* Mo–N bond scission in MoO₂(OH)-NHMoO₂OH (oxidized Mo nitride surface cluster) by aqueous H₂O₂ with retention of the O–O bond, with 3 extra explicit water molecules and 1 M etchant, route where the new group first attaches to the metal: ωB97M-V/C-PCM//B3LYP-D4 (remark: this method missed its lab check; the metal has fewer neighbors than in many solids, so may react far more easily than its film; the metal may hold too few waters; ωB97M-V's barriers on metals are below measured ones; forms with a further bridge, which can be much lower, were left out) Gibbs energy barrier at 25 °C (largest rise from the reactants or any minimum reached first) 34.8 kJ/mol, log10 of the Eyring rate per bond in s⁻¹ (25 °C, 1 mol/L of etchant) 6.7
* Sb on W's site in amorphous Ta40W35Si25, mean over sites: DFT-r2SCAN (remark: not checked against measurements; a learned potential made the glass; only 1 site gave a value; sites were chosen for an easy hop of the host's atom) binding energy to a neighbouring W vacancy (positive if they attract) 0.30 eV